Computed values

| compound | symmetry | method | result |
|---|---|---|---|
| In2GaP3 | P3m1 | HSEsol | calculated E_gap 1.3 eV |
| stishovite (SiO2) | P42/mnm | BLYP | total energy with respect to the C2221 structure 328.2 meV/atom |